According to r²SCAN+rVV10, hexagonal Li3P (P63/mmc) has a modulus of rigidity (G) of 37 GPa and a tensile modulus of 85 GPa. At the r²SCAN+rVV10 level, Pb$_7$Bi$_4$Te$_{11}$Se$_2$ (P$\bar{3}$m1) shows a modulus of rigidity (G) of 22 GPa and a tensile modulus of 56 GPa. At the r²SCAN+U level, Cu$_2$GeO$_3$ (Cmc2$_1$) shows a modulus of rigidity (G) of 20 GPa and a tensile modulus of 51 GPa. According to DFT-r2SCAN, Ti$_2$TaWC$_4$ (I$\bar{4}$m2) has a modulus of rigidity (G) of 232 GPa and a tensile modulus of 559 GPa. According to r²SCAN+rVV10, Sc$_2$Sn$_3$Te$_6$ (C2/m) has a modulus of rigidity (G) of 27 GPa and a tensile modulus of 67 GPa. According to DFT-r2SCAN, Ca3Pd (Pnma) has a modulus of rigidity (G) of 14 GPa and a tensile modulus of 36 GPa. At the DFT-r2SCAN level, TiZnAl$_6$ (P4/mmm) shows a modulus of rigidity (G) of 43 GPa and a tensile modulus of 112 GPa. At the DFT-PBEsol level, Ti$_5$Si$_2$P$_2$ (Cmce) shows a modulus of rigidity (G) of 74 GPa and a tensile modulus of 193 GPa. According to r²SCAN+rVV10, PrNdTe$_2$ (P6$_3$mc) has a modulus of rigidity (G) of 28 GPa and a tensile modulus of 74 GPa. According to r²SCAN+rVV10, Mn$_6$Al$_6$Si$_5$ (I4/mmm) has a modulus of rigidity (G) of 137 GPa and a tensile modulus of 324 GPa. At the DFT-r2SCAN level, SnGeSiO6 (P312) shows a modulus of rigidity (G) of 144 GPa and a tensile modulus of 363 GPa. According to DFT-r2SCAN, In$_8$GaPb$_2$ (C2/m) has a modulus of rigidity (G) of 6 GPa and a tensile modulus of 17 GPa. According to r²SCAN+rVV10, MgHgSn$_2$P$_4$ (I$\bar{4}$2m) has a modulus of rigidity (G) of 30 GPa and a tensile modulus of 79 GPa. According to r²SCAN+U, BaCo$_2$Mn$_2$O$_8$ (C2/m) has a modulus of rigidity (G) of 48 GPa and a tensile modulus of 123 GPa. At the r²SCAN+rVV10 level, CuSbTeSe (Pnma) shows a modulus of rigidity (G) of 22 GPa and a tensile modulus of 57 GPa. At the DFT-r2SCAN level, Mg$_{30}$CdZnO$_{32}$ (P4/mmm) shows a modulus of rigidity (G) of 127 GPa and a tensile modulus of 303 GPa. At the DFT-r2SCAN level, MgAg$_3$Ga$_2$ (Pmmn) shows a modulus of rigidity (G) of 26 GPa and a tensile modulus of 69 GPa. According to r²SCAN+rVV10, YRu$_3$Si$_2$ (Cccm) has a modulus of rigidity (G) of 81 GPa and a tensile modulus of 214 GPa. According to r²SCAN+rVV10, MgSe$_2$O$_5$ (magnesium diselenite) (Pbcn) has a modulus of rigidity (G) of 40 GPa and a tensile modulus of 101 GPa. According to r²SCAN+rVV10, As$_2$SeS$_2$ (Pnma) has a modulus of rigidity (G) of 9 GPa and a tensile modulus of 22 GPa. At the r²SCAN+rVV10 level, La$_{16}$As$_2$O$_{16}$Te$_3$Se$_2$ (Immm) shows a modulus of rigidity (G) of 30 GPa and a tensile modulus of 79 GPa. At the DFT-r2SCAN level, HfTa$_7$Ge$_8$As$_7$Se (P4mm) shows a modulus of rigidity (G) of 100 GPa and a tensile modulus of 245 GPa. According to r²SCAN+rVV10, CsLi$_3$Mg$_3$Bi$_2$Se$_2$ (I$\bar{4}$m2) has a modulus of rigidity (G) of 17 GPa and a tensile modulus of 42 GPa. According to r²SCAN+rVV10, ZrSnSi$_2$Se$_6$ (P312) has a modulus of rigidity (G) of 15 GPa and a tensile modulus of 37 GPa. According to DFT-PBEsol, TiRe$_2$Al (Fm$\bar{3}$m) has a modulus of rigidity (G) of 68 GPa and a tensile modulus of 186 GPa. At the DFT-r2SCAN level, MgAl2 (Fd-3m) shows a modulus of rigidity (G) of 33 GPa and a tensile modulus of 85 GPa. According to DFT-r2SCAN, La10Se9S10 (P-4) has a modulus of rigidity (G) of 41 GPa and a tensile modulus of 103 GPa. At the DFT-r2SCAN level, ordered Hf$_{0.5}$Ti$_{0.5}$O$_2$ (P2$_1$/c) shows a modulus of rigidity (G) of 113 GPa and a tensile modulus of 291 GPa. At the DFT-r2SCAN level, SrAlGeO3(BO3) (R-3) shows a modulus of rigidity (G) of 62 GPa and a tensile modulus of 161 GPa. According to DFT-r2SCAN, LiLuAl$_4$C$_4$ (P$\bar{3}$m1) has a modulus of rigidity (G) of 107 GPa and a tensile modulus of 246 GPa. At the DFT-r2SCAN level, Ca$_2$Zn$_3$Al$_5$ (Ibam) shows a modulus of rigidity (G) of 45 GPa and a tensile modulus of 109 GPa. At the DFT-r2SCAN level, SrZn$_2$As$_2$ (P$\bar{3}$m1) shows a modulus of rigidity (G) of 38 GPa and a tensile modulus of 95 GPa.